amorphous InGaZnO4 of low density (5.53 g/cm³), O atom (bonded to 1 In and 2 Ga; 3.46 Å from the defect) at an O vacancy (charge 0; the missing O was bonded to 2 In and 1 Ga; nearest metals In at 1.9 Å, In at 2.0 Å, Ga at 2.9 Å, Zn at 3.9 Å and Zn at 4.0 Å) | HSE06 on r²SCAN geometries (remark: such values missed their lab check; a learned potential made the glass) | oxygen-17 quadrupolar coupling C_Q 4.43 MHz